Compound & Symmetry & System & Theory & Remark & Result \\
\hline
Ca$_2$ErTaO$_6$(001) surface & P2$_1$/c & - & band alignment (HSE06, as a correction to r2SCAN) & from the mean of two faces 1.2 eV apart; about 1.1 eV less on a face of like energy; 4f levels left out & HSE06 conduction band offset relative to GaAs 3.27 eV \\
GaMoO$_3$(22-1) surface & C2/c & - & band alignment (HSE06, as a correction to r2SCAN+U) & about 1.3 eV more on a face of like energy & HSE06 conduction band offset relative to GaAs 0.73 eV \\
scheelite ThGeO$_4$(001) surface & - & against: GaAs & band alignment (HSE06, as a correction to r2SCAN) & - & HSE06 conduction band offset relative to GaAs 1.92 eV; E$_v$(GaAs) − E$_v$ at the HSE06 level 2.86 eV; lower of the electron and hole barriers from GaAs (HSE06, most stable facet) 1.92 eV \\
Gd2MgZrO6 & Ibca & (110) surface & band alignment (HSE06, as a correction to r2SCAN) & from the mean of two faces 1.3 eV apart & HSE06 conduction band offset relative to GaAs 2.72 eV; E$_v$(GaAs) − E$_v$ at the HSE06 level 1.03 eV; lower of the electron and hole barriers from GaAs (HSE06, most stable facet) 1.03 eV \\